{"compound": "Co2 Pt3", "space_group": "R-3m", "system": "ion: Co, by: vacancy, directions: 1", "method": "r²SCAN (on a learned potential's structures, which DFT didn't relax again where its forces were small, with any size correction from that potential's own relaxations)", "remark": "here with no correction for the supercell's size", "migration energy for vacancy-mediated Co diffusion along the most favorable pathway [eV]": 0.64}
{"compound": "Ta5Re3", "space_group": "P4/mmm", "method": "r²SCAN+rVV10", "heat of formation [eV per atom]": -0.44}
{"compound": "Ta1 Ti2 Tl1", "space_group": "P4/mmm", "system": "(001)-oriented surface", "method": "r2SCAN", "remark": "on the Ti side of (001), with the saddle 0.69 eV below the gas", "r2SCAN H2O(g) dissociative chemisorption barrier [eV]": 0.00}
{"compound": "calcium tetraborate (CaB4O7)", "space_group": "Pmn21", "method": "a calculation of effective masses (r²SCAN on HSE06's structure, without spin-orbit coupling)", "splitting between the spin-up and spin-down conduction band minima [eV]": 0.00, "energy separation to the next conduction band at the CBM [eV]": 0.49, "minimum splitting between the top two valence bands near the VBM [eV]": 0.00, "hole effective mass in the lightest direction [m0]": 2.22, "largest principal effective mass of holes [m0]": 9.76, "splitting between the spin-up and spin-down valence band maxima [eV]": 0.00}
{"compound": "La1 Te3 Y1", "space_group": "Cmcm", "method": "r2SCAN", "magnetization M [μB/atom]": 0.00}
{"compound": "O12 P2 Se1 Ta1 Y1", "space_group": "Cc", "method": "r2SCAN", "crystal density [g cm⁻³]": 3.70, "signed distance to the hull of all other phases (positive above) [meV atom⁻¹]": 57, "cohesive energy of the solid [eV per atom]": 5.65}
{"compound": "Be2 Te3 Zn1", "space_group": "Imm2", "method": "HSE06", "volume per atom [Å³/atom]": 24.4}
{"compound": "Ag2 Ge1 Pb1 Se4", "space_group": "I222", "method": "HSE06", "calculated E_gap [eV]": 0.69}
{"compound": "seleninyl fluoride (SeOF2)", "space_group": "P21", "method": "r²SCAN+rVV10", "calculated E_gap [eV]": 4.83}
{"compound": "Al3 Mn1", "space_group": "Cmcm", "method": "r2SCAN", "E_surf for the lowest-energy termination of the most easily formed face [J m⁻²]": 1.31, "work function Φ for the most stable facet and termination [eV]": 4.07}
{"compound": "Fe14 Ge1 Zn1", "space_group": "Cmmm", "system": "(001)-oriented surface", "method": "RPBE", "O adsorption energy (RPBE) [eV]": -0.716}
{"compound": "Ga8 In7 Ru1 Sb16", "space_group": "I-42m", "method": "r²SCAN+rVV10", "largest local moment [μ_B]": 0.56, "μ0M [T]": 0.01, "magnetic energy difference ΔE = E_other − EFM (lowest-energy other order) [meV per magnetic atom]": 7}
{"compound": "Ag8Ga7CrO16", "space_group": "R-3m", "method": "HSE06", "heat of formation [eV per atom]": -1.32}
{"compound": "Ba3Sn5", "space_group": "Cmcm", "system": "(221) surface", "method": "PBEsol", "surface energy [J m⁻²]": 0.53}
{"compound": "Ba2 O18 Ru7", "space_group": "P-1", "system": "Co_i defect", "method": "r2SCAN", "effective volume of one added cobalt atom [Å^3]": 6.8, "total magnetic moment of the cell with one extra Co atom relative to the pristine cell [μ_B]": 0.00}
{"compound": "Al3 Ca3 N5", "space_group": "P-1", "method": "r²SCAN+rVV10", "heat of formation [eV per atom]": -1.45}
{"compound": "As1 Be1 Na1", "space_group": "P63/mmc", "method": "r²SCAN+rVV10", "magnetization M [μB/atom]": 0.00}
{"compound": "Al1 C2 Hf4", "space_group": "Cmcm", "method": "r2SCAN", "magnetization M [μB/atom]": 0.00}
{"compound": "iron orthogermanate (Fe2GeO4)", "space_group": "Fd-3m", "measured": "bulk modulus = 196 GPa", "method": "r²SCAN+U", "compression modulus [GPa]": 186}
{"compound": "ordered Sc0.5Al0.5N", "space_group": "Pna21", "method": "G₀W₀@r²SCAN", "calculated G₀W₀ quasiparticle band gap [eV]": 4.82}
{"compound": "In24RhSi23O72", "space_group": "C2", "method": "r2SCAN", "crystal density [g cm⁻³]": 4.79, "signed distance to the hull of all other phases (positive above) [meV atom⁻¹]": 124, "cohesive energy of the solid [eV per atom]": 5.44}
{"compound": "osmium disulfide (OsS2)", "space_group": "Pnnm", "measured": "OsS2 (Pa-3): optical gap = 2.0 eV (298 K)", "method": "HSE06", "calculated smallest direct band-gap energy Eg,dir [eV]": 1.13, "calculated band gap including spin-orbit coupling [eV]": 0.65}
{"compound": "Li2 O14 P4 Sn3", "space_group": "P-1", "method": "HSE06", "volume per atom [Å³/atom]": 15.0}
{"compound": "ordered CdTe0.75Se0.25", "space_group": "Pmm2", "system": "bands: hse06, direction: fastest, kelvin: 300, field: 100, length: 50", "method": "ensemble Monte Carlo (on r²SCAN's valleys corrected by HSE06)", "peak electron drift velocity [10⁷ cm/s]": 1.48, "field strength at which the electron drift velocity rises to 90% of its maximum [kV/cm]": 11, "field strength at which the electron drift velocity vd peaks [kV/cm]": 15, "percentage fall in electron velocity from its maximum on doubling the field [%]": 32, "electron drift velocity at 100 kV/cm [10⁷ cm/s]": 0.51, "average energy per electron in an electric field of 100 kV/cm [eV]": 1.150}
{"compound": "Ba3 Ni2 O6", "space_group": "I4/mmm", "method": "r2SCAN", "heat of formation [eV per atom]": -2.05}
{"compound": "PtC2O4N3H8Cl2", "space_group": "P-1", "method": "r²SCAN+rVV10", "heat of formation [eV per atom]": -0.33}
{"compound": "Co1 Sn4", "space_group": "Ccce", "system": "(010)-oriented surface", "method": "r2SCAN", "r²SCAN adsorption energy E_ads of molecularly adsorbed H2O [eV]": -0.12}
{"compound": "C6O2F4", "space_group": "P21/c", "method": "DD-RSH-CAM", "calculated DD-RSH-CAM Eg(min. direct) − Eg(fundamental) [eV]": 0.06}
{"compound": "Bi3 In1 S6", "space_group": "P21/m", "system": "(30-1)-oriented surface", "method": "r²SCAN+rVV10", "remark": "may be polar", "surface energy [J m⁻²]": 0.47}
{"compound": "CBTS (BaCu2SnS4)", "space_group": "P3121", "method": "a fit to the RPA's screening (on r²SCAN's bands)", "range-separation parameter μ [Å⁻¹]": 1.23}
{"compound": "Si3 Ti4 V1", "space_group": "I4/mcm", "method": "r2SCAN", "compression modulus [GPa]": 162}
{"compound": "HoTe3", "space_group": "Cmcm", "method": "r²SCAN+rVV10", "minimum plasma frequency over all directions [eV]": 0.60, "maximum plasma frequency over all directions [eV]": 7.53, "a-axis plasma frequency [eV]": 7.25, "plasma frequency along the b axis [eV]": 0.60, "plasma frequency for light polarized along c [eV]": 7.53, "rms electron velocity at the Fermi level [10⁵ m/s]": 14.79}